Simulation summary

Crystal, Space group, Functional, Remark, "Energy of mixing ΔE_mix (reference states: LaNbO4 and YNbO4, both in space group C2/c) [meV/atom]"
LaYNb2O8, "C2, monoclinic", SevenNet-0 (machine-learned potential), doubtful: the reference from which the result counts may be unsound, 11.48